r2SCAN meta-GGA run on Ag₂Ga₂S₃Se [C2] (remark: signs depend on the cell's orientation) finished: piezoelectric coefficient d34 = 9.8 pC/N, piezoelectric coefficient d36 = 9.6 pC/N
r2SCAN meta-GGA run on lanthanum yttrium oxide [C2] (remark: signs depend on the cell's orientation) finished: piezoelectric coefficient d14 = 0.6 pC/N, piezoelectric coefficient d16 = -2.1 pC/N, piezoelectric coefficient d21 = -0.5 pC/N, piezoelectric coefficient d22 = -0.6 pC/N, piezoelectric coefficient d23 = 0.1 pC/N, piezoelectric coefficient d25 = 0.6 pC/N
r2SCAN+U and HSE06 run on BaSr2Mn2Si4O14 [C2] (remark: signs depend on the cell's orientation) finished: piezoelectric coefficient d34 = 1.9 pC/N, piezoelectric coefficient d36 = -26.6 pC/N
r2SCAN+U and HSE06 run on MgVSiO5 [P1] (remark: signs depend on the cell's orientation) finished: piezoelectric coefficient d11 = -1.5 pC/N, piezoelectric coefficient d12 = 3.2 pC/N, piezoelectric coefficient d13 = -3.6 pC/N, piezoelectric coefficient d14 = 4.1 pC/N, piezoelectric coefficient d15 = 0.3 pC/N, piezoelectric coefficient d16 = 5.0 pC/N
r2SCAN and HSE06 run on Gd₃O₇Os [Amm2] (remark: signs depend on the cell's orientation) finished: piezoelectric coefficient d15 = 1.4 pC/N, piezoelectric coefficient d24 = -0.5 pC/N, piezoelectric coefficient d31 = 15.2 pC/N, piezoelectric coefficient d32 = 8.0 pC/N, piezoelectric coefficient d33 = -60.1 pC/N
r2SCAN meta-GGA run on BeHgS₂ [Cm] (remark: signs depend on the cell's orientation) finished: piezoelectric coefficient d11 = 4.3 pC/N, piezoelectric coefficient d12 = -0.9 pC/N, piezoelectric coefficient d13 = -2.1 pC/N, piezoelectric coefficient d15 = 5.8 pC/N, piezoelectric coefficient d24 = -3.2 pC/N, piezoelectric coefficient d26 = -6.9 pC/N
r2SCAN meta-GGA run on N₂O₁₁Sr₂Ti₆ [Cm] (remark: signs depend on the cell's orientation) finished: piezoelectric coefficient d31 = -0.1 pC/N, piezoelectric coefficient d32 = 0.7 pC/N, piezoelectric coefficient d33 = 1.5 pC/N, piezoelectric coefficient d35 = -12.7 pC/N
r2SCAN+rVV10 and r2SCAN run on RhSeF [P3m1] (remark: signs depend on the cell's orientation) finished: piezoelectric coefficient d15 = 2.6 pC/N, piezoelectric coefficient d22 = 0.8 pC/N, piezoelectric coefficient d31 = -1.9 pC/N, piezoelectric coefficient d33 = -6.2 pC/N
r2SCAN meta-GGA run on Ag₂GeS₃SeSr [P1] (remark: signs depend on the cell's orientation) finished: piezoelectric coefficient d31 = -5.0 pC/N, piezoelectric coefficient d32 = -3.1 pC/N, piezoelectric coefficient d33 = 9.7 pC/N, piezoelectric coefficient d34 = 8.2 pC/N, piezoelectric coefficient d35 = -5.5 pC/N, piezoelectric coefficient d36 = -11.0 pC/N
r2SCAN+rVV10 and r2SCAN run on Ba3Sr3Sb4As2 [P-62m] (remark: signs depend on the cell's orientation) finished: piezoelectric coefficient d11 = -2.7 pC/N
r2SCAN meta-GGA run on copper germanium sulfide [Cmc2₁] (remark: signs depend on the cell's orientation) finished: piezoelectric coefficient d15 = -0.1 pC/N, piezoelectric coefficient d24 = 3.7 pC/N, piezoelectric coefficient d31 = 0.0 pC/N, piezoelectric coefficient d32 = -0.8 pC/N, piezoelectric coefficient d33 = -0.8 pC/N
r2SCAN meta-GGA run on LiZnPO₄·H₂O [Pna2₁] (remark: signs depend on the cell's orientation) finished: piezoelectric coefficient d15 = -4.5 pC/N, piezoelectric coefficient d24 = -3.7 pC/N, piezoelectric coefficient d31 = -2.1 pC/N, piezoelectric coefficient d32 = 0.0 pC/N, piezoelectric coefficient d33 = 6.6 pC/N
r2SCAN meta-GGA run on AsCuSSi [R3m] (remark: signs depend on the cell's orientation) finished: piezoelectric coefficient d15 = -0.9 pC/N, piezoelectric coefficient d22 = -1.1 pC/N, piezoelectric coefficient d31 = -0.5 pC/N, piezoelectric coefficient d33 = 0.5 pC/N
r2SCAN meta-GGA run on Al₂CaN₆Si₂Sr [P1] (remark: signs depend on the cell's orientation) finished: piezoelectric coefficient d31 = 1.3 pC/N, piezoelectric coefficient d32 = -0.5 pC/N, piezoelectric coefficient d33 = -2.4 pC/N, piezoelectric coefficient d34 = 0.0 pC/N, piezoelectric coefficient d35 = -4.3 pC/N, piezoelectric coefficient d36 = 3.8 pC/N
r2SCAN meta-GGA run on lithium pyrosilicate [P4̄2₁m] (remark: signs depend on the cell's orientation) finished: piezoelectric coefficient d14 = 0.0 pC/N, piezoelectric coefficient d36 = -0.1 pC/N
r2SCAN+rVV10 and r2SCAN run on cinnabar-type mercury selenide (remark: signs depend on the cell's orientation) finished: piezoelectric coefficient d11 = 29.0 pC/N, piezoelectric coefficient d14 = -53.3 pC/N
r2SCAN+rVV10 and r2SCAN run on ZnBeTe2 [Pmn21] (remark: signs depend on the cell's orientation) finished: piezoelectric coefficient d15 = 1.6 pC/N, piezoelectric coefficient d24 = 0.5 pC/N, piezoelectric coefficient d31 = 0.5 pC/N, piezoelectric coefficient d32 = 0.7 pC/N, piezoelectric coefficient d33 = -1.8 pC/N
r2SCAN meta-GGA run on CsGa₃ [I4̄m2] (remark: signs depend on the cell's orientation) finished: piezoelectric coefficient d15 = 6.6 pC/N, piezoelectric coefficient d31 = 0.0 pC/N
r2SCAN and PBEsol+U run on S₈TlV₅ [Cm] (remark: signs depend on the cell's orientation) finished: piezoelectric coefficient d11 = 1.7 pC/N, piezoelectric coefficient d12 = 1.0 pC/N, piezoelectric coefficient d13 = -1.9 pC/N, piezoelectric coefficient d15 = -0.5 pC/N, piezoelectric coefficient d24 = -5.5 pC/N, piezoelectric coefficient d26 = 5.9 pC/N
r2SCAN+rVV10 and r2SCAN run on Au₃Se₄V [P4̄3m] (remark: signs depend on the cell's orientation) finished: piezoelectric coefficient d14 = -17.6 pC/N
r2SCAN meta-GGA run on wurtzite zinc selenide (remark: signs depend on the cell's orientation) finished: piezoelectric coefficient d15 = -1.6 pC/N, piezoelectric coefficient d31 = -0.5 pC/N, piezoelectric coefficient d33 = 0.4 pC/N
r2SCAN meta-GGA run on Al₅As₃S₃ [Pmm2] (remark: signs depend on the cell's orientation) finished: piezoelectric coefficient d15 = -3.1 pC/N, piezoelectric coefficient d24 = -7.3 pC/N, piezoelectric coefficient d31 = -0.3 pC/N, piezoelectric coefficient d32 = -0.4 pC/N, piezoelectric coefficient d33 = 0.5 pC/N
r2SCAN meta-GGA run on Ag2GaAlS4 [I-4] (remark: signs depend on the cell's orientation) finished: piezoelectric coefficient d14 = 13.7 pC/N, piezoelectric coefficient d15 = 0.5 pC/N, piezoelectric coefficient d31 = 0.1 pC/N, piezoelectric coefficient d36 = 4.5 pC/N
r2SCAN meta-GGA run on Hg₂S₃Zn [P3m1] (remark: signs depend on the cell's orientation) finished: piezoelectric coefficient d15 = -10.9 pC/N, piezoelectric coefficient d22 = -7.6 pC/N, piezoelectric coefficient d31 = -5.1 pC/N, piezoelectric coefficient d33 = 8.7 pC/N
r2SCAN+rVV10 and r2SCAN run on SrMg2BiSb [P3m1] (remark: signs depend on the cell's orientation) finished: piezoelectric coefficient d15 = 0.1 pC/N, piezoelectric coefficient d22 = 0.0 pC/N, piezoelectric coefficient d31 = -0.1 pC/N, piezoelectric coefficient d33 = 0.2 pC/N
r2SCAN meta-GGA run on AuGaS₂ [Cc] (remark: signs depend on the cell's orientation) finished: piezoelectric coefficient d31 = 0.4 pC/N, piezoelectric coefficient d32 = 2.7 pC/N, piezoelectric coefficient d33 = -1.9 pC/N, piezoelectric coefficient d35 = -1.2 pC/N
r2SCAN+rVV10 and r2SCAN run on CuGaI₄ [I4̄] (remark: signs depend on the cell's orientation) finished: piezoelectric coefficient d14 = -0.8 pC/N, piezoelectric coefficient d15 = 2.1 pC/N, piezoelectric coefficient d31 = 0.7 pC/N, piezoelectric coefficient d36 = -6.9 pC/N
r2SCAN meta-GGA run on P₁₀Si₇Sr [P1] (remark: signs depend on the cell's orientation) finished: piezoelectric coefficient d11 = 1.8 pC/N, piezoelectric coefficient d12 = 3.4 pC/N, piezoelectric coefficient d13 = -4.6 pC/N, piezoelectric coefficient d14 = 2.1 pC/N, piezoelectric coefficient d15 = 12.6 pC/N, piezoelectric coefficient d16 = -1.4 pC/N
r2SCAN meta-GGA run on BBrO₃Pb₂ [P321] (remark: signs depend on the cell's orientation) finished: piezoelectric coefficient d11 = 1.4 pC/N, piezoelectric coefficient d14 = -7.8 pC/N
r2SCAN meta-GGA run on magnesium thiogallate [I4̄] (remark: signs depend on the cell's orientation) finished: piezoelectric coefficient d14 = -4.2 pC/N, piezoelectric coefficient d15 = -0.5 pC/N, piezoelectric coefficient d31 = -2.0 pC/N, piezoelectric coefficient d36 = -9.0 pC/N
r2SCAN+rVV10 and r2SCAN run on Cd₄S₃Se [Pmn2₁] (remark: signs depend on the cell's orientation) finished: piezoelectric coefficient d15 = 14.9 pC/N, piezoelectric coefficient d24 = 15.1 pC/N, piezoelectric coefficient d31 = 5.3 pC/N, piezoelectric coefficient d32 = 5.4 pC/N, piezoelectric coefficient d33 = -10.3 pC/N
r2SCAN+rVV10 and r2SCAN run on TlNbOBr4 [C2] (remark: signs depend on the cell's orientation) finished: piezoelectric coefficient d34 = 8.6 pC/N, piezoelectric coefficient d36 = -1.3 pC/N